Computed values

Task: estimate the revPBE result for a neutral Se-on-Pb antisite (next to 4 Se and 2 Te) in Pb2Sn4Se3Te3 (space group P2/m) (24-atom cell, from the pure elements) (remark: doubtful: it includes the strain energy of another functional's geometry).
Answer: energy of formation 1.81 eV

Task: estimate the r2SCAN+D3(BJ) result for selenium-site bismuth (Bi_{Se}) (site 2 of 5) in monoclinic ordered HfSnS1.5Se2.5 (space group Pm, No. 6) (site fraction 1/10).
Answer: cell length a 6.557 Å, lattice parameter b 3.718 Å, c 12.57 Å, average bond length at the dopant site (3 nearest neighbors) 3.087 Å and change in average atomic volume 2.845 %

Task: estimate the PW91 result for V substituting for Si in CsCl-type SiRu (space group Pm-3m) (1 in 16).
Answer: DOS within ~0.4 eV of EF 0.258 states/eV per atom, degree of spin polarisation around EF 36.15 %, net spin magnetization integrated over the cell 0.994 μ_B and maximum spin magnetic moment on a single atom 0.909 μ_B

Task: estimate the r2SCAN+rVV10 result for monoclinic H4FeMnO4 (space group P2/m, No. 10) (remark: not the ground state).
Answer: maximum spin magnetic moment on a single atom 4.275 μ_B

Q: What does GGA-PBEsol give for the (010) surface of CoAgCu3 (space group Imm2) (5.4 Å film)?
A: The surface energy γ is 1.75 J/m².

Task: estimate the GGA-PBEsol result for monoclinic ordered Sn0.25Ge0.75Se0.25S0.25Te0.5 (space group Pm, No. 6).
Answer: computed Eg 0.52 eV

Q: What does GGA-PBE give for the (10-10) surface of PdCo2 (space group P63/mmc) (3.6 Å film)?
A: The DOS within ~0.2 eV of EF is 1.480 states/eV per atom, the degree of spin polarisation around EF is -78.46 % and the maximum spin magnetic moment on a single atom is 2.032 μ_B.

Task: estimate the HSE06@PBE result for rhombohedral NaH6Al3Se2O14 (space group R-3m, No. 166).
Answer: computed largest energy gap near the Fermi level 5.421 eV and computed occupied-unoccupied gap 5.421 eV

Task: estimate the PET-MAD-S 1.6 (machine-learned potential) result for the neutral boron interstitial (B_{i}) in bcc niobium (vs. pure elements, 32 atoms/cell).
Answer: energy of formation 0.01 eV

Q: What does GGA-PBE give for monoclinic Ga5AlP3N3 (space group Cm, No. 8)?
A: The mixing energy relative to Ga5AlN6 and Ga5AlP6 in the Cm structure is 172.6 meV per atom.

Task: estimate the optB88-vdW+U result for ilmenite-type cobalt titanate.
Answer: net spin moment 0.60 μ_B/atom

Task: estimate the GGA-PBE result for a (11-20) slab of trigonal YScInN3 (space group P3m1, No. 156) (8.4 Å thick layer).
Answer: IP 3.58 eV

Task: estimate the GGA-PBE result for rhombohedral Mn2NF (space group R-3m, No. 166) (remark: not the ground state).
Answer: cell length a 3.093 Å and c 15.43 Å

Q: What does PBE+D3(BJ) give for a neutral selenium antisite on the sulfur site (Se_{S}) (site 1 of 3) in trigonal ordered GaSe0.25S0.75 (space group P3m1, No. 156) (vs. pure elements, 32 atoms/cell)?
A: The energy of formation is 0.35 eV.

Task: estimate the PBE+D3(BJ) result for a (110) slab of beta-cristobalite silica (space group I-42d, No. 122) (7.1 Å thick layer).
Answer: computed Eg 3.64 eV
Experiment gives bulk SiO2 (phase not stated) a band gap of 9.0 eV (indirect).

Task: estimate the PBE0 result for carbon-site arsenic (As_{C}) in wurtzite silicon carbide (site fraction 1/24) (remark: doubtful).
Answer: net spin magnetization integrated over the cell 0.000 μ_B and maximum spin magnetic moment on a single atom 0.000 μ_B

Q: What does DFT-LDA give for a (100) slab of tetragonal Sr2TiSnO6 (space group I4/m, No. 87) (8.3 Å thick layer)?
A: The IP is 6.53 eV.

Task: estimate the PET-OMAD-S (machine-learned potential) result for As substituting for Bi in PdBi (space group P63/mmc) (1 in 16).
Answer: substitution energy E_sub 0.27 eV

Q: What does PBE+SOC give for a (010) slab of orthorhombic ordered TaAs0.5P0.5 (space group Imm2, No. 44) (6.8 Å thick layer)?
A: The electron work function is 4.75 eV.

Task: estimate the PBE+D3(BJ) result for monoclinic ordered BiSbS0.5Te0.5Se2 (space group Pm, No. 6).
Answer: mean interatomic distance between tellurium and its 3 nearest neighbouring atoms 2.985 Å and mean interatomic distance between selenium and its 3 nearest neighbouring atoms 2.928 Å

Task: estimate the GGA-PBEsol result for a (010) slab of orthorhombic ordered Hf0.5Ti0.5Si (space group Pmc21, No. 26) (5.1 Å thick layer).
Answer: surface energy γ 2.59 J/m²

Task: estimate the GGA-PBEsol result for a (001) slab of monoclinic YNbO4 (yttrium niobate) (space group P2/c, No. 13) (5.3 Å thick layer).
Answer: IP 7.27 eV

Q: What does GGA-PBEsol give for a (100) slab of tetragonal Li3Cl2I (space group I4/mmm, No. 139) (7.8 Å thick layer)?
A: The surface energy γ is 0.17 J/m².

Q: What does PET-OMAD-S (machine-learned potential) give for the (010) surface of ZrNb2 (space group Fmmm) (4.9 Å film)?
A: The surface energy γ is 1.76 J/m².

Task: estimate the GGA-PBEsol result for strontium-site barium (Ba_{Sr}) in rhombohedral SrNb3O6 (space group R3m, No. 160) (site fraction 1/7).
Answer: DOS within ~0.4 eV of EF 0.431 states/eV per atom

Task: estimate the PET-OMat-S (machine-learned potential) result for a (100) slab of tetragonal V2Al5 (space group P4/mbm, No. 127) (13.4 Å thick layer).
Answer: surface energy γ 1.89 J/m²

Q: What does WC give for a (110) slab of zinc blende aluminum arsenide (space group F-43m, No. 216) (6.0 Å thick layer)?
A: The electron affinity χ is 5.06 eV.
When AlAs (zincblende, F-43m) is measured, the electron affinity is 3.5 eV (298 K).

Q: What does GGA-PBEsol give for rhombohedral ordered Al0.5Sc0.25In0.25N (space group R3m, No. 160)?
A: The cell length a is 3.057 Å and the c is 29.98 Å.

Q: What does GGA-PBE give for a neutral fluorine monovacancy (V_{F}) in trigonal LiBaGaF6 (space group P312, No. 149) (27-site supercell)?
A: The net spin magnetization integrated over the cell is 1 μ_B.

Task: estimate the r2SCAN+D3(BJ)-ATM result for a 2D sheet of orthorhombic Sn3ZnO4 (space group Pmm2, No. 25) (2-layer) (remark: doubtful).
Answer: IP 4.96 eV

Task: estimate the r2SCAN+rVV10 result for a neutral sulfur monovacancy (V_{S}) in orthorhombic Cu2ZnSnS2Se2 (space group Fmm2, No. 42) (vs. pure elements, 32 atoms/cell) (remark: doubtful: it includes the strain energy of another functional's geometry).
Answer: energy of formation 2.38 eV

Task: estimate the LDA+SOC result for rhombohedral PdAu (space group R-3m, No. 166).
Answer: DOS within ~0.2 eV of EF 0.647 states/eV per atom and Fermi-surface average of vF 5.003 10⁵ m/s